RuFe2Ni (space group P4/mmm), at 15 GPa / PBE / D(E) averaged from about 0.2 eV below to about 0.2 eV above EF: 1.141 states/eV per atom / spin polarization near the Fermi level: -10.17 % / largest atomic spin magnetic moment: 2.202 μ_B
IrCo (space group R-3m), +1.6% uniaxial strain along [11-20], other dimensions held / AM05 (remark: not the ground state) / D(E) averaged from about 0.2 eV below to about 0.2 eV above EF: 1.400 states/eV per atom / average Fermi velocity: 3.936 10⁵ m/s / spin polarization near the Fermi level: -8.29 % / largest atomic spin magnetic moment: 1.359 μ_B / total energy per atom referenced to zero strain: 5.596 meV per atom / uniaxial stress (+ tensile, − compressive): 8.888 GPa